Computed values

ReRuFeAl (F-43m)
functional: PBEsol+SOC
total magnetic moment per atom: 0.40 Bohr magnetons per atom